* Al₀.₅₉Si₀.₂₆Zr₀.₁₅O₁.₇₁ glass: r2SCAN+rVV10 (remark: a learned potential made the glass) average Born effective charge of Al 2.84 e, average Born effective charge of O -1.87 e, average Born effective charge of Si 3.26 e, average Born effective charge of Zr 4.59 e
* amorphous Si40Al30P30 oxide: r2SCAN+rVV10 (remark: a learned potential made the glass) average Born effective charge of Al 2.79 e, average Born effective charge of O -1.59 e, average Born effective charge of P 3.53 e, average Born effective charge of Si 3.26 e
* Al₀.₄₇Si₀.₂₉P₀.₁₅Li₀.₀₉O₁.₇ glass: r2SCAN+rVV10 (remark: a learned potential made the glass) average Born effective charge of Al 2.76 e, average Born effective charge of Li 1.11 e, average Born effective charge of O -1.66 e, average Born effective charge of P 3.41 e, average Born effective charge of Si 3.14 e
* a-Al2O3–MgO–La2O3 (56.5 mol% Al2O3, 38.7 mol% MgO, 4.8 mol% La2O3): r2SCAN+rVV10 (remark: a learned potential made the glass) average Born effective charge of Al 2.68 e, average Born effective charge of La 3.85 e, average Born effective charge of Mg 2.02 e, average Born effective charge of O -1.88 e
* Ti₀.₈₈La₀.₁₂O₁.₉₄ glass: r2SCAN+rVV10 (remark: a learned potential made the glass) average Born effective charge of La 4.54 e, average Born effective charge of O -2.64 e, average Born effective charge of Ti 5.21 e
* Si₀.₇₉Li₀.₂₁O₁.₆₈ glass: r2SCAN+rVV10 (remark: a learned potential made the glass) average Born effective charge of Li 1.05 e, average Born effective charge of O -1.61 e, average Born effective charge of Si 3.16 e
* Ge₀.₈₇Si₀.₁₃Ox glass: r2SCAN+rVV10 (remark: a learned potential made the glass) average Born effective charge of Ge 3.24 e, average Born effective charge of O -1.63 e, average Born effective charge of Si 3.33 e
* Ti₀.₇₉Al₀.₂₁O₁.₉ glass: r2SCAN+rVV10 (remark: a learned potential made the glass) average Born effective charge of Al 3.28 e, average Born effective charge of O -2.47 e, average Born effective charge of Ti 5.04 e
* hafnium aluminum silicon oxynitride glass (Hf₀.₇Al₀.₂₅Si₀.₀₅O₀.₇₅N₀.₇₅): r2SCAN+rVV10 (remark: a learned potential made the glass) average Born effective charge of Al 2.88 e, average Born effective charge of Hf 4.73 e, average Born effective charge of N -3.06 e, average Born effective charge of O -2.53 e, average Born effective charge of Si 3.35 e
* silicon boron oxynitride glass (Si₀.₇₆B₀.₂₄O₁.₇₄₂N₀.₀₉₂): r2SCAN+rVV10 (remark: a learned potential made the glass) average Born effective charge of B 2.14 e, average Born effective charge of N -1.87 e, average Born effective charge of O -1.61 e, average Born effective charge of Si 3.23 e
* Se₀.₇₅Ge₀.₁₆Te₀.₀₉ glass: r2SCAN+rVV10 (remark: a learned potential made the glass) average Born effective charge of Ge 2.45 e, average Born effective charge of Se -0.61 e, average Born effective charge of Te 0.63 e
* Zn₀.₅Ga₀.₂₃Sn₀.₁₅W₀.₁₂O₁.₅ glass: r2SCAN+rVV10 (remark: a learned potential made the glass) average Born effective charge of Ga 3.00 e, average Born effective charge of O -2.02 e, average Born effective charge of Sn 4.05 e, average Born effective charge of W 5.28 e, average Born effective charge of Zn 2.22 e
* gallium indium oxide glass (In/(Ga+In) = 0.34): r2SCAN+rVV10 (remark: a learned potential made the glass) average Born effective charge of Ga 2.95 e, average Born effective charge of In 3.25 e, average Born effective charge of O -2.04 e
* Si₀.₇₆La₀.₂₄O₁.₈₈ glass: r2SCAN+rVV10 (remark: a learned potential made the glass) average Born effective charge of La 3.86 e, average Born effective charge of O -1.81 e, average Born effective charge of Si 3.26 e
* amorphous Ta55Hf45 oxide: r2SCAN+rVV10 (remark: a learned potential made the glass) average Born effective charge of Hf 5.21 e, average Born effective charge of O -2.46 e, average Born effective charge of Ta 5.90 e
* Al₀.₆₇Hf₀.₃₃O₁.₆₇ glass: r2SCAN+rVV10 (remark: a learned potential made the glass) average Born effective charge of Al 2.87 e, average Born effective charge of Hf 4.62 e, average Born effective charge of O -2.08 e